1. amorphous SiO2 surface with an OH density of 4.1 nm⁻², reaction O-H* + HfCl4 → O-HfCl3* + HCl at a full inhibitor layer of CF3COOH (bound by CF3COOH + OH* → C2O2F3* + H2O; 3.4 per nm²), less one molecule per cell,, 1.45 nm² periodic slab model: ωB97M-V//r²SCAN+rVV10 (remark: not checked against measurements; one patch of a glass that a learned potential made; the slab has a lower form) TS energy relative to separated reactants -0.37 eV, transition-state energy relative to the adsorbed state 0.68 eV, transition-state energy difference between the inhibited and uninhibited surfaces (inhibited − uninhibited, each at its best site) 0.35 eV, ΔE_rxn (separated reactants → adsorbed products) -0.55 eV, ΔEr for non-interacting reactants going to non-interacting products -0.52 eV